Simulation summary

DFT (r2SCAN) gives an O atom (bonded to 1 Ga and 2 Zn; 2.80 Å from the defect) at an O vacancy with one H 2.1 Å away (charge -1; as H on metal; the missing O was bonded to 1 Ga and 2 Zn; the metals nearest to the vacant site are Zn at 1.4 Å, Ga at 1.6 Å, Zn at 2.8 Å, Zn at 3.4 Å and Zn at 3.6 Å) in InGaZnO4 in the amorphous state (remark: not checked against measurements; a learned potential made the glass; metals trap two of the electrons, and in HSE06 such forms are almost never as stable as charge +1; without the cell's charged background, about 0.2 eV higher per unit of positive charge; with the core hole its sign may differ) an initial-state O 1s binding-energy shift (relative to its element's mean in the defect-free film) of -0.46 eV and an initial-state O 1s binding-energy shift (relative to the same atom without the defect) of -0.08 eV. hybrid DFT (HSE06) gives Ce incorporated on the Ge sublattice in tetragonal ordered Ge₀.₂₅Si₀.₇₅ in #115 (alloy with ordered site occupancies) (remark: a charge may not be stable; this method missed its lab check on levels) an emission width at 300 K (hole capture at charge -1) of 0.22 eV. RPBE//rev-vdW-DF2 gives the reaction Rh(C2H4)2(acac)* → Rh(C2H4)2* + acac* on Rh(111) precovered with 10.2 H per nm² (1.57 nm² cell, acac: acetylacetonate) (remark: any barrier to entering the layer is left out) an energy of the transition state relative to the gas-phase reactant of 1.28 eV. RPBE//rev-vdW-DF2 predicts that the reaction HCOOH* → HCO* + OH* on Ru(0001) precovered with 2.9 tmm per nm² (1.02 nm² cell, tmm: trimethylenemethane) (remark: any barrier to entering the layer is left out) has an energy of the transition state relative to the gas-phase reactant of 1.29 eV. HSE06 ΔSCF gives an O atom (bonded to 4 Hf at 2.11 to 2.35 Å; 2.1 Å from the defect's centre; 1.6 Å into the amorphous HfO2 from the SiO2/HfO2 interface nearest the channel's upper face) at an O vacancy (charge 0; 3.5 Å into the amorphous HfO2 from the SiO2/HfO2 interface nearest the channel's upper face) in a stack of HfO2/SiO2 on Si(110) (remark: atoms' shifts narrowly missed their lab check; one small model of the interface) a core-level O 1s binding-energy shift (relative to the same atom without the defect) of 0.07 eV. DFT (r2SCAN) predicts that the recoil ejection of O from the surface of bare RuO2(110) surface (PKA: outermost O with 2 O–Ru bonds to the surface, direction: outward normal, cell: 1.18 nm², temperature: 0 K) (remark: not checked against measurements; r2SCAN probably overstates the slab's magnetism) has a frozen-atom removal energy (to take neutral O far away with every atom frozen) of 5.61 eV. ωB97M-V/SMD//B3LYP-D4 gives Sn–O bond cleavage in Sn(OH)3-OSn(OH)3 (a cluster model of SnO2) by OH⁻ in aqueous solution (with 4 extra water molecules treated explicitly, 1 mol L⁻¹ etchant, via hydrolysis) (remark: this method missed its lab check; the metal has fewer neighbors than in many solids, so may react far more easily than its film; the metal may hold too few waters; ωB97M-V's barriers on metals are below measured ones; forms with a further bridge, which can be much lower, were left out) a gas-phase electronic part of the Gibbs energy barrier at 25 °C of 69.9 kJ/mol, a continuum solvation part of the Gibbs energy barrier at 25 °C of -19.4 kJ/mol, a zero-point part of the Gibbs energy barrier at 25 °C of -4.0 kJ/mol, a thermal enthalpy part of the Gibbs energy barrier at 25 °C of 0.0 kJ/mol and an entropic (-TΔS) part of the Gibbs energy barrier at 25 °C of -1.2 kJ/mol. LAK on r2SCAN geometries gives an O atom (bonded to 2 In, 1 Ga and 1 Zn; 2.86 Å from the defect) at interstitial H (charge +1; as a hydroxyl; nearest metals Zn at 2.4 Å, Ga at 2.4 Å, In at 2.4 Å, Zn at 2.6 Å and In at 2.7 Å) in amorphous mixed oxide of indium, gallium and zinc in the atomic proportions 2:1:3 (remark: such values missed their lab check; a learned potential made the glass; includes a lasting rearrangement of the glass) a quadrupole coupling C_Q of ¹⁷O of 3.16 MHz. DFT (r2SCAN) predicts that an In atom (with a share of the trapped electrons; neighbours O at 2.06, 2.18 and 2.23 Å; nearest metal Zn at 2.64 Å; 1.6 Å from the defect) at an O vacancy with one H 4.2 Å away (charge -1; as H on metal; the missing O was bonded to 2 In and 2 Zn; the metals nearest to the vacant site are In at 1.6 Å, Zn at 2.0 Å, Zn at 2.5 Å, In at 3.1 Å and Zn at 3.3 Å) in amorphous In-Zn-O with In:Zn = 1:2 (remark: a learned potential made the glass; it may ionize in a larger cell; metals trap two of the electrons, and in HSE06 such forms are almost never as stable as charge +1) has a gain of s electrons in the atom's sphere (relative to the same atom without the defect) of 0.16. r2SCAN+rVV10 gives the reaction Zn(acac)* + F* → Zn vacancy + ZnF(acac)(g) at a top Zn atom (originally bonded to 5 F) on ZnF2(101) (1.32 nm² cell) (remark: not checked against measurements) a desorption energy of the etch product of 3.69 eV. DFT-PBEsol gives the band of the bend of CH bonded to two C and Ru (the 4th highest in wavenumber of 5 such; 4 modes per cell) at the reacting site after the step Si-H* + Ru(EtCp)(dmpd) → Si-Ru(EtCp)* + Hdmpd (dmpd = 2,4-dimethylpentadienyl) on dimerized Si(100) slab (2×1 reconstruction, one terminal H per dimer atom) (1.2 nm² supercell) (remark: not checked against measurements; the product may have lower forms; rough, from few k-points) an infrared intensity (per cell, summed over both in-plane directions) of 36 km/mol. DD-RSH-CAM gives Al on Mg's site in Mg3CdTe4 in P-43m (an ordered alloy) a distance from the Al atom to its nearest neighbour, Te (charge +1) of 2.64 Å, a displacement of the Al atom from the lattice site (charge +1) of 0.01 Å, a distance from the Al atom to its nearest neighbour, Te (charge -1) of 2.79 Å and a displacement of the Al atom from the lattice site (charge -1) of 1.86 Å.